Simulation summary

Calculations on an O atom (bonded to 2 In and 1 Zn; 3.67 Å from the defect) at an O vacancy (charge +2; the missing O was bonded to 1 Ga and 2 Zn; nearest metals Zn at 2.1 Å, Zn at 3.1 Å, Zn at 3.3 Å, Zn at 3.4 Å and In at 3.4 Å) in InGaZnO4 (amorphous, low density, 5.24 g/cm³) with LAK on r2SCAN geometries (remark: such values missed their lab check; a learned potential made the glass; includes a lasting rearrangement of the glass) yield a nuclear quadrupole coupling constant C_Q of ¹⁷O of 4.55 MHz.